HSE06 with spin–orbit coupling gives InS2Sc (R3m, #160) an intrinsic Seebeck coefficient along the a axis at 600 K of -306 μV K⁻¹, an intrinsic Seebeck coefficient along the a axis at 900 K of -201 μV K⁻¹, an intrinsic c-axis thermopower at 600 K of 494 μV K⁻¹ and an intrinsic c-axis thermopower at 900 K of 401 μV K⁻¹.

r2SCAN with spin–orbit coupling predicts that 3R-WSe2 (R3m) (remark: The undoped crystal's own electrons and holes change the coefficient by 10 μV/K or more up to 10¹⁸ per cm³ at 900 K, and the second set's often at heavier doping and lower temperature too. Those values hang on the gap, and on giving electrons and holes the same relaxation time. r2SCAN usually makes a gap too narrow. HSE06 gives these bands a gap of 1.36 eV) has an intrinsic Seebeck coefficient along the a axis at 600 K of -118 μV K⁻¹, an intrinsic Seebeck coefficient along the a axis at 900 K of -54 μV K⁻¹, an intrinsic c-axis thermopower at 600 K of -350 μV K⁻¹ and an intrinsic c-axis thermopower at 900 K of -281 μV K⁻¹.